First-principles data

formula & symmetry & method & result \\
\hline
AlLiCs2H6 & #225 & r2SCAN meta-GGA & C11 22.70 GPa; C12 29.45 GPa; C44 29.69 GPa \\
PdCr3 & #223 & SevenNet-0 (machine-learned potential) & C11 351.9 GPa; C12 166.9 GPa; C44 -15.68 GPa \\
Fe5TaTi4 & #123 & SevenNet-0 (machine-learned potential) & C11 254.6 GPa; C12 131.8 GPa; C13 138.4 GPa; C33 248.9 GPa; C44 -9.33 GPa \\
NiPdLa4 & #124 & MACE-MPA-0 (machine-learned potential) & C11 41.36 GPa; C12 65.73 GPa; C13 29.40 GPa; C33 49.91 GPa; C44 6.58 GPa \\